orthorhombic In$_{2}$S$_{3}$ (Cmc2$_{1}$, #36), at T = 300 K
functional: r²SCAN+rVV10
median heat-carrier speed in the least thermally conductive direction: 1.4 km s⁻¹
median τ of heat-carrying phonons along the direction of lowest κ: 59 ps

Ca3Ce2ZrN6 (C2/m)
functional: r2SCAN
mean Ca on-site force constant: 122 N/m
mean Ce on-site force constant: 255 N/m
mean Zr on-site force constant: 229 N/m
mean N on-site force constant: 125 N/m

SrSnS2 (P21/c)
functional: HSE06
high-frequency dielectric constant ε$_{∞}$: 7.27
n: 2.70
optical birefringence: 0.094
reflectance in the transparent region below the gap: 0.211
electronic polarizability α$_{e}$: 16.8 Å³ per formula unit

CoPd2 (I4/mmm)
functional: r2SCAN
pressure coefficient of the highest-frequency mode: 2.9 cm-1/GPa
Grueneisen coefficient of the highest-lying vibrational mode: 2.06
lowest mode Grüneisen constant from 50 cm-1 upwards: 2.06
modulus of volume elasticity: 174 GPa

tetragonal Ge$_{2}$HfO$_{8}$Zr (I-4m2, #119), at T = 300 K
functional: r2SCAN
median phonon MFP for thermal transport: 44 nm
median group speed of heat-conducting phonon modes: 3.4 km s⁻¹
median relaxation time of heat-carrying phonons: 11 ps

MgTe6O13 (R-3)
functional: r2SCAN
ω$_{LO}$,max: 808 cm-1

monoclinic Au$_{2}$CaO$_{16}$S$_{4}$ (C2/m, #12), CB electrons
functional: HSE06 + SOC
remark: The electrons are so heavy that they may hop rather than move in bands, which the calculation assumes
maximum S²σ/τ at room temperature: 2.6 ×10¹⁰ W/(m K² s)
maximum S²σ/τ at 600 K: 2.8 ×10¹⁰ W/(m K² s)
maximum S²σ/τ at 900 K: 3.4 ×10¹⁰ W/(m K² s)

rhombohedral ordered HgTe$_{0.8}$S$_{0.2}$ (R3m, #160)
functional: r²SCAN + SOC
remark: The undoped crystal's own electrons and holes change the coefficient by 10 μV/K or more up to 10¹⁹ per cm³ at 300 K, up to 10²⁰ at 600 K and up to 10²⁰ at 900 K, and the second set's often at heavier doping and lower temperature too. Those values, of which some even have their sign reversed, hang on the gap, and on giving electrons and holes the same relaxation time. r2SCAN usually makes a gap too narrow. HSE06 gives these bands no gap
undoped electrical conductivity over relaxation time along the a axis at room temperature: 0.85 ×10¹⁸ per Ω m s
undoped electrical conductivity over relaxation time along the a axis at 600 K: 2.6 ×10¹⁸ per Ω m s
undoped electrical conductivity over relaxation time along the a axis at 900 K: 4.9 ×10¹⁸ per Ω m s

orthorhombic CaZn$_{2}$ (Imma, #74)
functional: r2SCAN
SC gap: 0.020 meV
superconducting London penetration depth: 50 nm
coherence length in the superconducting state: 4600 nm
renormalized Sommerfeld coefficient γ$_{0}$(1 + λ$_{ep}$): 4.4 mJ/(K² mol of formula units)
spin-summed density of states at the Fermi energy: 0.45 per eV per atom
plasma frequency: 4.7 eV

monoclinic Ca$_{2}$CrO$_{7}$V (Cm, #8)
functional: r²SCAN+U and HSE06
maximum thickness-shear electromechanical coupling coefficient k²: 3.1 %
largest thin-film piezoelectric coefficient e$_{31}$,f: 0.42 C m⁻²
maximum energy harvesting figure of merit: 1.9 GPa

dolomite-type SrSn(BO3)2 (R-3), at 600 K
functional: r2SCAN
a-axis phonon thermal conductivity κ$_{ph}$: 4.4 W/(m K)
κ$_{lat}$ (b axis): 4.4 W/(m K)
c-axis lattice thermal conductivity: 2.6 W/(m K)

tetragonal Cu$_{3}$PS$_{4}$ (I-42m, #121)
functional: r²SCAN + SOC
remark: The undoped crystal's own electrons and holes change the coefficient by 10 μV/K or more up to 10¹⁸ per cm³ at 900 K, and the second set's often at heavier doping and lower temperature too. Those values hang on the gap, and on giving electrons and holes the same relaxation time. r2SCAN usually makes a gap too narrow. HSE06 gives these bands a gap of 2.11 eV
Seebeck coefficient S$_{a}$ of the undoped material at 600 K: -276 μV K⁻¹
Seebeck coefficient S$_{a}$ of the undoped material at 900 K: -206 μV K⁻¹
undoped c-axis Seebeck coefficient at 600 K: 428 μV K⁻¹
undoped c-axis Seebeck coefficient at 900 K: 423 μV K⁻¹

orthorhombic GePS (Pnna, #52), at T = 300 K
functional: r²SCAN+rVV10
wavenumber below which modes carry 50% of the heat in a polycrystal with 100 nm grains: 64 cm-1
wavenumber below which modes carry 90% of the heat in a polycrystal with 100 nm grains: 164 cm-1

tetragonal Br$_{2}$ORb$_{4}$ (I4/mmm, #139)
functional: r²SCAN + SOC
remark: The undoped crystal's own electrons and holes change the coefficient by 10 μV/K or more up to 10¹⁹ per cm³ at 900 K, and the second set's often at heavier doping and lower temperature too. Those values hang on the gap, and on giving electrons and holes the same relaxation time. r2SCAN usually makes a gap too narrow. HSE06 gives these bands a gap of 1.71 eV
undoped electrical conductivity over relaxation time along the a axis at 600 K: 0.0016 ×10¹⁸ per Ω m s
undoped electrical conductivity over relaxation time along the a axis at 900 K: 0.053 ×10¹⁸ per Ω m s
undoped electrical conductivity over relaxation time along the c axis at 600 K: 0.0010 ×10¹⁸ per Ω m s
undoped electrical conductivity over relaxation time along the c axis at 900 K: 0.032 ×10¹⁸ per Ω m s

triclinic B$_{2}$In$_{2}$MgO$_{6}$ (P-1, #2)
functional: r2SCAN
mean Mg on-site force constant: 131 N/m
mean In on-site force constant: 212 N/m
mean B on-site force constant: 596 N/m
mean O on-site force constant: 308 N/m

monoclinic C$_{4}$H$_{9}$Li$_{2}$MoNO$_{9}$ (C2/m, #12)
functional: r²SCAN+U+rVV10
maximum phonon frequency: 3665 cm-1
frequency of the highest longitudinal optical (LO) mode at the Γ point: 3664 cm-1

hexagonal As$_{2}$CoZr$_{6}$ (P-62m, #189)
functional: r2SCAN
plasma frequency: 3.3 eV
root mean square electron velocity on the Fermi surface: 0.33 ×10⁶ m/s
spin-summed density of states at the Fermi energy: 0.73 per eV per atom
electron–phonon mass-enhancement parameter λ: 0.52
electron–phonon transport coupling constant λ$_{tr}$: 0.57
energy below which phonons contribute 50% of the transport coupling constant λ$_{tr}$: 16 meV

hexagonal Pd$_{5}$Sr (P6/mmm, #191)
functional: r2SCAN
ħω_p,a: 4.3 eV
plasma energy along the c axis: 5.4 eV

tetragonal AgCuIn$_{2}$Te$_{4}$ (I-4, #82), CB electrons
functional: HSE06 + SOC
thermoelectric power at 900 K and a carrier density of 1e+18 cm⁻³: -338 μV K⁻¹
thermoelectric power at 900 K and a carrier density of 1e+19 cm⁻³: -178 μV K⁻¹
thermoelectric power at 900 K and a carrier density of 1e+20 cm⁻³: -115 μV K⁻¹

MgZnTe2 (Pmn21)
functional: r2SCAN
Kurtz–Perry effective second-harmonic generation coefficient d$_{KP}$: 14.8 pm/V
largest nonlinear optical coefficient d with fundamental and second harmonic polarised in the same direction: 29.8 pm/V
Miller coefficient: 0.105 pm/V

trigonal BiInMnO$_{6}$ (P-31c, #163), at T = 300 K
functional: r²SCAN+U
lattice thermal conductivity κ$_{L}$ of an individual 100 nm crystallite along the a axis: 5.5 W/(m K)
intragrain lattice thermal conductivity along b for a grain size of 100 nm: 5.5 W/(m K)
κ$_{L}$ ∥ c (within one 100 nm grain): 5.9 W/(m K)

tetragonal CdHg$_{4}$Se$_{4}$Te (I-4m2, #119)
functional: r²SCAN+rVV10
NN Cd–Se separation: 2.65 angstrom
NN Hg–Se separation: 2.67 angstrom
NN Hg–Te separation: 2.80 angstrom

monoclinic FLiO$_{3}$S (C2/m, #12)
functional: r²SCAN and r²SCAN+rVV10
high-frequency dielectric constant ε$_{∞}$: 2.12
ε$_{0}$ − ε$_{∞}$: 1.88
n: 1.46
optical birefringence: 0.039
reflectance in the transparent region below the gap: 0.034
electronic polarizability α$_{e}$: 4.74 Å³ per formula unit

rhombohedral Sc$_{2}$Se$_{3}$ (R-3m, #166)
functional: r²SCAN+rVV10
one-dimensional r.m.s. amplitude of vibration of scandium atoms at 298 K: 0.098 angstrom
one-dimensional r.m.s. amplitude of vibration of selenium atoms at 298 K: 0.095 angstrom

NSe2 (P1)
functional: r²SCAN and r²SCAN+rVV10
ω$_{LO}$,max: 2392 cm-1

rhombohedral Bi$_{3}$SbTe$_{6}$ (R-3m, #166)
functional: r²SCAN+rVV10
u$_{rms}$,∥c(Bi, 298 K): 0.139 angstrom
u$_{rms}$,⊥c(Bi, 298 K): 0.120 angstrom
u$_{rms}$,∥c(Sb, 298 K): 0.146 angstrom
u$_{rms}$,⊥c(Sb, 298 K): 0.121 angstrom
u$_{rms}$,∥c(Te, 298 K): 0.118 angstrom
u$_{rms}$,⊥c(Te, 298 K): 0.115 angstrom

orthorhombic BaGe (Cmcm, #63), hole transport
functional: r²SCAN + SOC
remark: The undoped crystal's own electrons and holes change the coefficient by 10 μV/K or more up to 10²⁰ per cm³ at 300 K, up to 10²¹ at 600 K and up to 10²¹ at 900 K, and the second set's often at heavier doping and lower temperature too. Those values, of which some even have their sign reversed, hang on the overlap, and on giving electrons and holes the same relaxation time. r2SCAN can close a real gap. HSE06 gives these bands no gap
thermoelectric power at 600 K and a carrier density of 1e+18 cm⁻³: -13 μV K⁻¹
thermoelectric power at 600 K and a carrier density of 1e+19 cm⁻³: -13 μV K⁻¹
thermoelectric power at 600 K and a carrier density of 1e+20 cm⁻³: -10 μV K⁻¹
thermoelectric power at 600 K and a carrier density of 1e+21 cm⁻³: 14 μV K⁻¹

Ta3Sb(PO4)6 (R3)
functional: r2SCAN
one-dimensional r.m.s. amplitude of vibration of tantalum atoms at 0 K: 0.029 angstrom
one-dimensional r.m.s. amplitude of vibration of antimony atoms at 0 K: 0.037 angstrom
one-dimensional r.m.s. amplitude of vibration of phosphorus atoms at 0 K: 0.041 angstrom
one-dimensional r.m.s. amplitude of vibration of oxygen atoms at 0 K: 0.063 angstrom

monoclinic Nb$_{2}$Se$_{4}$V (C2/m, #12)
functional: r2SCAN
ΔH$_{f}$: -1.1 eV/atom

Li4PbSnO6 (C2)
functional: r2SCAN
maximum phonon frequency: 636 cm-1
frequency of the highest longitudinal optical (LO) mode at the Γ point: 636 cm-1
arithmetic mean of the phonon frequencies: 320 cm-1
Debye characteristic temperature from the first moment of the phonon spectrum: 615 K
largest phonon band gap: 0 cm-1
zero-point energy: 59.6 meV atom⁻¹

PbCuAsO4 (P-1)
functional: r2SCAN
mean vibrational wavenumber of the Pb sublattice: 77 cm-1
mean vibrational wavenumber of the Cu sublattice: 162 cm-1
mean vibrational wavenumber of the As sublattice: 318 cm-1
mean vibrational wavenumber of the O sublattice: 447 cm-1

Ta2O5 (C2)
functional: r2SCAN
pressure coefficient of the highest-frequency mode: -3.6 cm-1/GPa
Grueneisen coefficient of the highest-lying vibrational mode: -0.24
lowest mode Grüneisen constant from 50 cm-1 upwards: -0.82
modulus of volume elasticity: 51 GPa